{"formula": "HfTi2AuN", "sg": "P4/mmm", "xc": "DFT (r2SCAN)", "reflectance at 450 nm [%]": 54, "reflectance at 550 nm [%]": 48, "reflectance at 633 nm [%]": 54, "reflectance at 650 nm [%]": 54}
{"formula": "MgHfCu2", "sg": "P4/mmm", "xc": "DFT (r2SCAN)", "reflectance at 450 nm [%]": 45, "reflectance at 550 nm [%]": 49, "reflectance at 633 nm [%]": 62, "reflectance at 650 nm [%]": 64}